[HSE06] AgHg₂BS₄(1 0 0) slab (space group Pmn2₁, orthorhombic), top layer AgBS₂, then S, from the bulk band edges: electron affinity (EA) = 4.70 eV
[HSE06] Sr₂SnS₄(1 0 0) slab (space group Ama2, orthorhombic), top layer half a layer of Sr, then S, from the bulk band edges: electron affinity (EA) = 2.01 eV
[r2SCAN] NaNpO2(CO3) (space group Pmn21), (110) surface, ending in Na over O, from the bulk band edges: electron affinity (EA) = 4.17 eV
[r2SCAN] olivine-type calcium orthogermanate(1 0 0) slab, top layer Ca, then 2 O, from the bulk band edges: electron affinity (EA) = 0.56 eV
[r2SCAN+U] Sc2V3O8 (space group P-1), (001) surface, ending in Sc over 2 O, from the bulk band edges: electron affinity (EA) = 1.08 eV
[r2SCAN+U] ZnV3O8 (space group Iba2), (010) surface, ending in half a plane of O over half a plane of O and O, from the bulk band edges: electron affinity (EA) = 5.92 eV
[HSE06] Mg₇NiO₈(2 0 1) slab (space group P4/mmm, tetragonal), top layer half a layer of Mg₂O₂, then Mg₂O₂ and MgNiO₂, from the bulk band edges: electron affinity (EA) = 0.45 eV
[r2SCAN] Ba3Si4P6 (space group P21/m), (001) surface, ending in 2 P over Ba, from the bulk band edges: electron affinity (EA) = 3.69 eV
[r2SCAN] AlTiNbO₆(1 1 0) slab (space group P4₂nm, tetragonal), top layer 3 O, then Al₂Ti₂Nb₂O₆, from the bulk band edges: electron affinity (EA) = 5.22 eV
[r2SCAN] Ga₇BN₈(0 2 1) slab (space group Cm, monoclinic), top layer Ga₃BN₄, then Ga₄N₃, from the bulk band edges: electron affinity (EA) = 3.59 eV
[r2SCAN] CsNS2O4F2 (space group P21/c), (010) surface, ending in O over O and SO2, from the bulk band edges: electron affinity (EA) = 1.53 eV
[r2SCAN] SbO(AsO₄) (space group P2₁2₁2₁, orthorhombic), (0 0 1) slab, top layer 2 O, then Sb, from the bulk band edges: electron affinity (EA) = 6.97 eV
[r2SCAN] cubic perovskite cesium cadmium fluoride(1 0 0) slab (space group Pm-3m, cubic), top layer CdF₂, then CsF, from the bulk band edges: electron affinity (EA) = 2.96 eV
[r2SCAN+rVV10] manganese antimony telluride(0 0 1) slab (space group C2/m, monoclinic), top layer Te, then Sb, from the bulk band edges: electron affinity (EA) = 3.85 eV
[r2SCAN+U] SrV(AsO₄)₂(1 1 -1) slab (space group C2/m, monoclinic), top layer O, then As, O and O, from the bulk band edges: electron affinity (EA) = 5.84 eV
[r2SCAN] CdGa₄As₄Se(11-20) slab (space group R3m, rhombohedral), top layer CdGa₄As₄Se, then CdGa₄As₄Se, from the bulk band edges: electron affinity (EA) = 4.44 eV
[r2SCAN] monoclinic InPO₄·2H₂O(0 0 1) slab, top layer H (out of OH₂), then OH (out of OH₂), O, O, P, InOH, O₂H, O₂H, InOH, P, O, O and OH₂, from the bulk band edges: electron affinity (EA) = 3.32 eV
[r2SCAN+U] brownmillerite-type Sr₂Fe₂O₅(1 1 0) slab (space group Ima2, orthorhombic), top layer half a layer of Fe, then SrO, from the bulk band edges: electron affinity (EA) = 1.90 eV
[r2SCAN] chalcopyrite silver gallium selenide(1 0 2) slab (space group I-42d, tetragonal), top layer Se, then Ag₂Ga₂Se₂, from the bulk band edges: electron affinity (EA) = 4.82 eV
[HSE06] Y₂CoF₈(1 1 -1) slab (space group C2/m, monoclinic), top layer F, then YF, F and F, from the bulk band edges: electron affinity (EA) = 2.32 eV
[r2SCAN+U+rVV10] alpha-MnC₂O₄·2H₂O(2 0 -1) slab, top layer 2 H, then O and MnC₂O₄, from the bulk band edges: electron affinity (EA) = 2.04 eV
[r2SCAN] Ca₂RhNbO₆(1 0 -1) slab (space group P2₁/c, monoclinic), top layer 2 O, then O, from the bulk band edges: electron affinity (EA) = 3.61 eV
[r2SCAN] Sr₂MgTeO₆(3 1 -1) slab (space group C2/m, monoclinic), top layer O, then O, from the bulk band edges: electron affinity (EA) = 3.31 eV
[r2SCAN+rVV10] aluminum chloride(1 1 0) slab (space group C2/m, monoclinic), top layer Cl, then Cl and Al, from the bulk band edges: electron affinity (EA) = 3.25 eV